| Crystal | Space group | Case | Theory | Result |
|---|---|---|---|---|
| Sr5Ga9 | R-3m | K substituting for Sr (16-fold site), 1 in 10 | r2SCAN+SOC | DOS within ~0.4 eV of E<sub>F</sub> 0.367 states/eV per atom |
| Sn<sub>3</sub>Ge<sub>7</sub>Si<sub>2</sub> | C2, No. 5 | neutral Ge monovacancy (V<sub>Ge</sub>) (site 3 of 6), simulation box of 36 atoms | DFT-r2SCAN | DOS within ~0.4 eV of E<sub>F</sub> 0.173 states/eV per atom |
| barium gold gallium silicide (BaAu<sub>2</sub>GaSi) | P4/nmm, No. 129 | neutral Si monovacancy (V<sub>Si</sub>), simulation box of 30 atoms | OFR2 | DOS within ~0.4 eV of E<sub>F</sub> 0.445 states/eV per atom |
| HfAuAg | I4mm | neutral H interstitial, 27-atom cell | DFT-PBEsol | DOS within ~0.4 eV of E<sub>F</sub> 0.409 states/eV per atom |
| Sc<sub>2</sub>Mn<sub>3</sub>Cd<sub>4</sub> intermetallic | Fmmm, No. 69 | - | HISS | DOS within ~0.4 eV of E<sub>F</sub> 0.402 states/eV per atom; DOS spin polarization near E<sub>F</sub> -18.04 %; largest single-site spin moment (m<sub>max</sub>) 4.311 μ_B |
| Mg<sub>7</sub>Pt<sub>2</sub>Au<sub>2</sub> intermetallic | Imm2, No. 44 | Li-on-Mg substitution (Li<sub>Mg</sub>) (next to 1 Au, 8 Mg and 3 Pt), 4.76% Li substitution | DFT-r2SCAN | DOS within ~0.4 eV of E<sub>F</sub> 0.309 states/eV per atom |
| ScZnIn intermetallic | P31m, No. 157 | - | DFT-PBEsol | DOS within ~0.4 eV of E<sub>F</sub> 0.637 states/eV per atom |
| LaYGeSe | R3m, No. 160 | neutral Se monovacancy (V<sub>Se</sub>), simulation box of 28 atoms | optB88-vdW | DOS within ~0.4 eV of E<sub>F</sub> 0.410 states/eV per atom |
| Ba<sub>2</sub>Pt<sub>5</sub>Ga<sub>4</sub> intermetallic | Fmmm, No. 69 | Zn-on-Ga substitution (Zn<sub>Ga</sub>), substituted fraction x = 1/12 | DFT-r2SCAN | DOS within ~0.4 eV of E<sub>F</sub> 0.360 states/eV per atom |
| skutterudite SrRu<sub>4</sub>Sb<sub>12</sub> | - | Ga-on-Sb substitution (Ga<sub>Sb</sub>), substituted fraction x = 1/24 | DFT-HSE06 | DOS within ~0.4 eV of E<sub>F</sub> 0.266 states/eV per atom |
| CsCl-type CoSi | Pm-3m | Ga substituting for Si, 1 in 16 | DFT (LDA) | DOS within ~0.4 eV of E<sub>F</sub> 0.788 states/eV per atom; DOS spin polarization near E<sub>F</sub> -14.09 %; net μ<sub>spin</sub> per cell 5.019 μ_B; largest single-site spin moment (m<sub>max</sub>) 0.363 μ_B |
| Sc<sub>2</sub>HfNiCu<sub>2</sub>Al<sub>3</sub> | Cm, No. 8 | neutral Al monovacancy (V<sub>Al</sub>) (site 2 of 2), simulation box of 27 atoms | DFT-HSE06 | DOS within ~0.4 eV of E<sub>F</sub> 0.444 states/eV per atom |
| Y<sub>2</sub>PtCu<sub>4</sub>Ga<sub>3</sub> intermetallic | P-4m2, No. 115 | Zr-on-Y substitution (Zr<sub>Y</sub>), substituted fraction x = 1/8 | r2SCAN+SOC | DOS within ~0.4 eV of E<sub>F</sub> 0.507 states/eV per atom |
| Ca<sub>4</sub>Cu<sub>3</sub>Al intermetallic | Pmm2, No. 25 | - | DFT-PBEsol | DOS within ~0.4 eV of E<sub>F</sub> 0.665 states/eV per atom |
| cerium orthoniobate (CeNbO<sub>4</sub>) | C2/c, No. 15 | - | DFT-PBEsol | DOS within ~0.4 eV of E<sub>F</sub> 1.348 states/eV per atom; DOS spin polarization near E<sub>F</sub> 71.13 %; largest single-site spin moment (m<sub>max</sub>) 0.736 μ_B |
| NiCu4Al2 | R3m | Pd substituting for Cu (site 1 of 4), 6.25% Pd | SG4 | DOS within ~0.4 eV of E<sub>F</sub> 0.430 states/eV per atom |